According to DFT (r2SCAN), Al8 Li1 Mn4 [I4/mmm] has a magnetization M of 0.82 Bohr magnetons per atom.
At the r²SCAN+rVV10 level, Cl3 P2 Sb1 Se3 [P31m] shows a magnetization M of 0.00 Bohr magnetons per atom.
At the DFT (r2SCAN) level, Mn1 Ru1 [Pnma] shows a magnetization M of 0.00 Bohr magnetons per atom.
At the r²SCAN+rVV10 level, rubidium fluoride [Amm2] shows a magnetization M of 0.00 Bohr magnetons per atom.
According to r²SCAN+rVV10, lithium indium chloride [C2] has a magnetization M of 0.00 Bohr magnetons per atom.
At the DFT (PBE) level, cubic cesium lead tribromide [Pm3̄m] shows a magnetization M of 0.00 Bohr magnetons per atom.
At the DFT (PBE) level, KWO3 [Pm-3m] shows a magnetization M of 0.00 Bohr magnetons per atom.
According to DFT (r2SCAN), Ca1 H1 Ni1 Sb1 [Pnma] (remark: the magnetic order is undecided) has a magnetization M of 0.04 Bohr magnetons per atom.